crystal; space group; theory; average volume per atom [Å^3/atom]
Cu2ZnSiTeS3; P1; HSE06+D3; 19.3